## gas-phase reaction LaEt3 → LaHEt2 + C2H4
ωB97M-V//PBE0-D3(BJ) results
remark: not checked against measurements; the saddle lies below the separated products
enthalpy of activation, ΔH‡, at T = 298 K for one step: 80.3 kJ mol⁻¹
Gibbs free energy of activation at 298 K and 1 bar (one step): 80 kJ mol⁻¹
Gibbs free energy of activation at 500 K and 1 bar (one step): 79 kJ mol⁻¹
Gibbs free energy of activation at 700 K and 1 bar (one step): 79 kJ mol⁻¹

## gas-phase reaction Sc(Me-amd)3 → Sc(CH3NC(CH3)NCH2)(Me-amd) + HMe-amd, HMe-amd: N,N'-dimethylacetamidine, Me-amd: N,N'-dimethylacetamidinate
rev-vdW-DF2//PBE0-D3(BJ) results
remark: the same calculation in ωB97M-V missed its lab check on main-group barriers; the saddle lies below the separated products; a bond opens before this saddle, over an unknown barrier
ΔH‡ at 298 K for one step: 166.7 kJ mol⁻¹

## gas-phase reaction GaMe2(vinyl) → GaHMe2 + C2H2
ωB97M(2)//PBE0-D3(BJ) results
remark: not checked against measurements
enthalpy of activation, ΔH‡, at T = 298 K for one step: 214.9 kJ mol⁻¹

## gas-phase reaction V(OiPr)4 + NH3 → V(NH2)(OiPr)3 + iPrOH
ωB97M(2)//PBE0-D3(BJ) results
remark: not checked against measurements; the barrier from the reactants' complex may be much higher
apparent enthalpy barrier of the single step at 298 K, relative to infinitely separated reactants: 66.9 kJ mol⁻¹